Calculated properties

LaInHgS3 (Cmcm) was studied in HSE, where its calculated minimum direct band gap equals 1.570 eV.
V3W6Mo2 (C2/m) was studied in GGA-PBEsol, where its frequency of the lowest Γ-point optical mode (negative values denote imaginary frequencies) equals 64.25 cm^-1.
Within HSE12, Zr4GaSi (I422) (at 6 GPa) is found to have an average volume per atom of 18.9 A^3/atom.
bismuth selenoiodide (P2_1/m) (-1% isotropic strain within the (100) plane) was studied in r2SCAN+D3(BJ), where its hole eff. mass (directional harmonic avg.) equals 2.125 m0, its ΔE vs. the undeformed cell equals 0.962 meV/atom and its average in-plane normal stress (+ tensile, − compressive) equals -0.419 GPa.
InMn2O6Ta (R3) was studied in r²SCAN, where its unit-cell parameter a equals 5.363 Å, its unit cell dimension c equals 14.22 Å, its ρ equals 7.055 g/cm³ and its average nearest-neighbor distance equals 2.026 Å.
Within AM05, LuMg3N3O3Y2 (C2/m) (same cell size and shape as Mg3LuSc2N3O3) is found to have a hole eff. mass (directional harmonic avg.) of 0.193 m0.
B2GaGeHf4 (P-6m2) (same cell size and shape as Hf4GaGeC2) was studied in GGA-PBEsol, where its bulk modulus K equals 165 GPa.
BeHg3S4 (P-43m) (0.5 GPa) was studied in PET-OMat-S (machine-learned potential), where its average volume per atom equals 22.9 A^3/atom.
Within TM, V5Ir (Cmmm) is found to have a density of states N(E) averaged over approximately EF ± 0.2 eV of 0.778 states/eV per atom.
Au4In3Sb3 (P3m1) (-2% isotropic strain within the (0001) plane) was studied in SevenNet-l3i5 (machine-learned potential), where its ΔE vs. the undeformed cell equals 2.621 meV/atom and its average in-plane normal stress (+ tensile, − compressive) equals -0.825 GPa.
Nb3Ta5 (P4/mmm) was studied in MACE-MPA-0 (machine-learned potential) (remark: without LO-TO splitting), where its highest-frequency Γ mode without LO–TO splitting equals 187 cm^-1.
Within GGA-PBEsol, Al2CoIr2 (I4/mmm) is found to have a net magnetic moment μ of 0.43 μB per atom.
Within GLLB-SC, CdGa2N2O4Zn3 (P1) is found to have a me* of 0.19 m0.
Within r²SCAN, F6PtZn (R-3) is found to have a me* of 2.62 m0.
Ge2HfO8Ti (Imm2) (+1.5% isotropic strain within the (001) plane) was studied in HSE12s, where its calculated bandgap energy equals 3.84 eV.
sodium thioarsenate (I-42m) was studied in GGA-PBEsol, where its average volume per atom equals 26.9 A^3/atom.